DFT results

Q: What does WC give for PbCd₄Te₂Se₃ (No. 8) (remark: doubtful: it includes the strain energy of another functional's geometry)?
A: The ΔH_mix relative to PbCd₄Te₅ (Imm2) and PbCd₄Se₅ (Imm2) is -2.69 meV/atom.

Q: What does DFT-r2SCAN give for PbCd₄Te₄Se (No. 44) (remark: doubtful: the cell and its end members may not have kept one structure)?
A: The ΔH_mix relative to PbCd₄Te₅ (Imm2) and PbCd₄Se₅ (Imm2) is 0.659 meV/atom.